With HSE06 ΔSCF on r2SCAN+rVV10 geometries, we obtain for a C atom (bonded to 3 H and C; one of 4 alike) of intact adsorbed Hf(OEt)4 on amorphous SiO2 with 4.1 OH per nm² (coverage 0.34 per nm²) (remark: not checked against measurements; one small patch, and a learned potential made the glass; the surface is metastable, as it has a lower form; at best metastable, as a reacted form is lower) a core-level C 1s binding-energy shift (relative to C bonded to 3 H and C in gaseous Hf(OEt)4) of -0.37 eV.